RhAl (Pm-3m, cubic), randomly placed F atoms on Rh sites, c = 11.8/100 per lattice site, or 24% relative to Rh sites only, static ions, directional average; PBEsol + Kubo-Greenwood (remark: the lattice partly rebuilt itself on relaxing); residual resistivity ρ_0: 172 uOhm cm; residual electrical resistivity normalized by defect concentration: 15 μΩ cm per % of sites
Mo(110), with half a layer of O in threefold hollows (2×1), reacted Hf(MeCp)2Me(OMe) (split into C13H17HfO (on Mo and O) and CH3 (on Mo)), coverage 0.55 per nm²; r²SCAN on r²SCAN+rVV10 geometries (remark: other products may be lower); work function Φ of the adsorbate/substrate system: 3.76 eV
the reactant complex of the gas-phase protolysis GaF3 + CH3C(O)OH → Ga(CH3C(O)O)F2 + HF, singlet; r²SCAN-D4//ωB97X-D3(BJ) (remark: not checked against measurements); 298 K enthalpy referenced to the isolated reactants: -164.2 kJ/mol
a-InGaZnO (In:Ga:Zn = 2:1:2), In atom (neighbours O at 2.10, 2.14 and 2.17 Å; nearest metal Ga at 2.96 Å; 1.73 Å from the defect) with the most spin in its sphere at an O vacancy holding one H (charge 0; as H on metal; the missing O was bonded to 2 In and 1 Ga; nearest metals Ga at 1.6 Å, In at 1.7 Å, Ga at 3.3 Å, In at 3.4 Å and Zn at 3.5 Å); HSE06 on r²SCAN geometries (remark: a learned potential made the glass; it may ionize in a larger cell; this form is never the stable one in HSE06); s-like net spin within the atom's PAW radius: 0.224 electrons; spin-up minus spin-down p occupancy of the atom's PAW sphere: 0.088 electrons; d spin density integrated over the atom's PAW sphere: 0.001 electrons
ordered Hf0.5Zr0.5O2 (Pc, monoclinic), N interstitial, μ_tot(q = +5) = 0 μB, μ_tot(q = +4) = 1 μB, q = +5 in a metastable atomic configuration; HISS (remark: a lower electronic state was found; one charge is never the lowest (negative U); an unsure charge correction; a lower structure may be missing; such values missed their lab check); relaxation energy in charge state +5, from the equilibrium geometry of charge state +4: 1.81 eV; S_HR in charge state +5, from the geometry of charge state +4: 46; effective phonon energy ħΩ in charge state +5, along the +5/+4 configuration coordinate: 36 meV; relaxation energy in charge state +4, from the equilibrium geometry of charge state +5: 1.69 eV; S_HR in charge state +4, from the geometry of charge state +5: 42; effective phonon energy ħΩ in charge state +4, along the +5/+4 configuration coordinate: 37 meV
pristine (10-10) face of GaN, ordered monolayer of the alcohol C8H18O (R-OH → RO* + H*, R = octyl, H* on a surface anion), molecular coverage 2.43 nm⁻², 2 per periodic cell; rev-vdW-DF2 (remark: this kind of calculation missed its lab check; such tilts were far too large); average cant angle of the tails, measured from the surface normal: 65 °
zinc-blende InP (F-43m), Pd on In's site, net spin 2 μB at charge -1 and 1 μB at charge -2; HISS (remark: the spin is unsure; such values missed their lab check); FWHM at 0 K of the luminescence from hole capture by a centre of charge -2: 0.13 eV
amorphous In-Zn mixed oxide with a molar In-to-Zn ratio of 1:3, Zn atom (bonded to 4 O; 3.19 Å from the defect) at an O vacancy (charge +2; the missing O was bonded to 2 In and 2 Zn; nearest metals Zn at 2.3 Å, Zn at 2.4 Å, In at 2.5 Å, In at 2.6 Å and Zn at 2.9 Å); r2SCAN meta-GGA (remark: such values missed their lab check; a learned potential made the glass; the sign means little, as η is near 1); C_Q(⁶⁷Zn): -15.9 MHz; EFG asymmetry parameter η: 0.93
monoclinic HfO2 (P21/c, monoclinic), complex of an In-for-Hf substitution and a Zr-for-Hf substitution, charge +1, spin 1, about C1 symmetry, nucleus: O with 1 Zr at 2.15 Å, 1 In at 2.20 Å and 1 Hf at 2.28 Å, with the most spin; PBEsol on HSE06 geometries; ¹⁷O isotropic hyperfine coupling constant: -9.75 MHz; electron–nuclear dipolar coupling constant T for ¹⁷O (A∥ = A_iso + 2T): -32.7 MHz; eQV_zz/h at the ¹⁷O nucleus: -6.14 MHz; Voronoi atomic spin population ρ: 0.507 electrons
cleavage of the Si–Si bond in the Si cluster model Si(SiH3)2F-SiH3 by aqueous NH2O⁻, extra explicit waters: 3, etchant: 1 M, mechanism: associative; ωB97M-V/SMD//B3LYP-D4 (remark: this method missed its lab check); ΔE_elec of the first intermediate (adduct) vs. separated reactants: -87.9 kJ/mol; E_elec of the Si–O bond-forming transition state TS2 relative to the sum of the isolated reactant energies: -70.3 kJ/mol; electronic energy of the second reaction intermediate (adduct) measured from the reactants at infinite separation: -78.7 kJ/mol; electronic energy of the third transition state relative to the separated reactants (Si-Si breaks): -50.5 kJ/mol; electronic energy of the third intermediate, bond-cleaved species carrying a new group on the central atom, measured from the separated reactants: -76.4 kJ/mol; E_el(TS4, H transfer) − E_el(separated reactants): -61.1 kJ/mol
reaction Sc(N(CH3)2)3* → Sc(N(CH3)2)2* + N(CH3)2* on Sc/Si-terminated ScSi(010) (axes c < a < b); rev-vdW-DF2 (remark: this method puts whole depositions too far uphill); energy of reaction with all species adsorbed separately: 0.78 eV
amorphous Ga-Zn mixed oxide with a molar Ga-to-Zn ratio of 5:1, O atom (bonded to 2 Ga and 1 Zn; 2.23 Å from the defect) at interstitial H (charge -1; as a hydroxyl; nearest metals Ga at 2.4 Å, Ga at 2.6 Å, Ga at 2.7 Å, Zn at 3.0 Å and Ga at 3.2 Å); LAK on r²SCAN geometries (remark: such values missed their lab check; a learned potential made the glass; metals trap two of the electrons); C_Q(¹⁷O): 4.12 MHz
a shorted capacitor of wurtzite Al0.67Sc0.33N (0001) between Mo(110) electrodes, 8 cation planes thick, ordered alloy with zigzag chains of the rarer cation, bcc Mo strained to fit the film, abrupt single-domain model, with 1/3 N removed and 1/3 O added for each outermost cation at its top interface, polarized away from the top interface, planes counted from the interface that the polarization points away from; r²SCAN+rVV10 (remark: not checked against measurements); Fermi-level density of states of cation layer 7: 0.011 per eV per cation; Fermi-level density of states of cation layer 8: 0.057 per eV per cation
HfO2 (polar orthorhombic Pca2₁) doped with Sc on 12.5% of the cation sublattice and charge-balanced by vacancies on 3.12% of O sites, (001) film, -2% biaxial strain, Hf28Sc4O62 SQS cell, homogeneous polarization switching via Pbcm with O crossing the cation planes; r²SCAN+rVV10 (remark: includes an atom's hop to another site); V/N_cation at the transition state: 32.08 Å3; calculated band-gap energy (at the transition state): 3.95 eV
gaseous MoCpBr, name: bromo(cyclopentadienyl)molybdenum; binary-encounter-Bethe (BEB) theory on G0W0 levels//ωB97X-D3(BJ) (remark: not checked against measurements); total cross section for ionization by electron impact at 50 eV: 22.3 Å²; total cross section for ionization by electron impact at 70 eV: 22.9 Å²; total cross section for ionization by electron impact at 100 eV: 21.8 Å²; total cross section for ionization by electron impact at 200 eV: 16.9 Å²; total cross section for ionization by electron impact at 500 eV: 9.72 Å²; total cross section for ionization by electron impact at 1000 eV: 5.85 Å²
rhombohedral Bi2Te3, Nb-for-Bi substitution; HSE06 hybrid DFT (remark: spin-orbit coupling matters here, and is left out; less sure for a partly filled d or f shell; a charge may not be stable; this method missed its lab check); trap level E_t − E_v (+2/+1): 0.24 eV; trap depth E_c − E_t (+2/+1): 0.62 eV; trap level E_t − E_v (+1/0): 0.40 eV; trap depth E_c − E_t (+1/0): 0.47 eV; trap level E_t − E_v (0/-1): 0.81 eV; trap depth E_c − E_t (0/-1): 0.05 eV